Calculated properties

AlN (aluminum nitride), Ge incorporated on the Al sublattice neighboring S incorporated on the N sublattice, charge -1, spin 1/2, about Cs symmetry, nucleus: N with 4 Al at 1.81 to 2.03 Å, 2.57 Å from the atom with the most spin by r2SCAN on HSE06 geometries (remark: in a test radical the isotropic part was over 25% off the all-electron value) → isotropic part of the nitrogen-14 hyperfine tensor 5.80 MHz, ¹⁴N anisotropic hyperfine constant b (A∥ = a + 2b) 1.55 MHz
GaN (gallium nitride), K incorporated on the Ga sublattice, charge -1, spin 1/2, about Cs symmetry, nucleus: N with 3 Ga at 1.94 to 1.96 Å and 1 K at 2.33 Å, with the most spin by DD-PBE0 on HSE06 geometries → isotropic part of the nitrogen-14 hyperfine tensor 28.8 MHz, ¹⁴N anisotropic hyperfine constant b (A∥ = a + 2b) 38.4 MHz, e²Qq/h (¹⁴N) 3.72 MHz, net spin within the atom's Voronoi cell 0.802 electrons